Computed values

compound & space group & case & functional & remark & result \\
\hline
AuAg3In & R3m & Zn substituting for In, 1 in 7 & DFT (PBEsol) & - & density of states within about 0.4 eV of the Fermi level 0.310 states/eV per atom \\
Ga4TeSeS2 & - & neutral Ga vacancy (next to 1 Ga, 2 S and 1 Te) in a sheet, 32-atom cell & r2SCAN meta-GGA & - & calculated widest gap near the Fermi level 1.753 eV; calculated gap between filled and empty levels 0.000 eV \\
Au$_{2}$F$_{8}$Zn & P2$_{1}$/c, #14 & Ga substitutional on Zn, substituted fraction x = 1/4 & r2SCAN meta-GGA & - & calculated widest gap near the Fermi level 1.826 eV; calculated gap between filled and empty levels 0.000 eV \\
Co$_{2}$FePt & I$\bar{4}$m2, #119 & (100) surface, 7.2 Å slab & DFT (PBEsol) & - & net magnetic moment 1.69 μB per atom \\
Cd$_{2}$SeTe$_{2}$Zn & Cmc2$_{1}$, #36 & (100) surface, 6.6 Å slab & HSE06 hybrid DFT & - & surface energy 0.26 J/m² \\
Ge$_{6}$Nb$_{2}$Ta & C222, #21 & (001) surface, 6.7 Å slab & BEEF-vdW & - & density of states within about 0.2 eV of the Fermi level 0.942 states/eV per atom \\
InPt$_{5}$ & Cmmm, #65 & - & DFT (PBEsol) & - & formation energy -0.24 eV per atom \\
As$_{2}$C$_{2}$Hf$_{3}$V & P3m1, #156 & neutral Hf-site vacancy (site 1 of 3), 32-atom cell, chemical potentials of the pure elements & r²SCAN+SOC & doubtful: it includes the strain energy of another functional's geometry & formation energy 5.18 eV \\
BaBiCu & P$\bar{6}$m2, #187 & - & DFT (PBEsol) & - & elastic Debye temperature 197.0 K \\
PtTe2 & - & Sn substituting for Pt in a sheet, 1 in 12 & DFT (PBEsol) & - & substitution energy 0.64 eV \\
MgTiPdIn & P4mm & - & r2SCAN meta-GGA & - & formation energy -0.42 eV per atom \\
PdSi$_{2}$Zr$_{2}$ & Immm, #71 & - & SevenNet-0 (machine-learned potential) & - & lowest optical phonon at the zone centre (negative if imaginary) 97.56 cm⁻¹ \\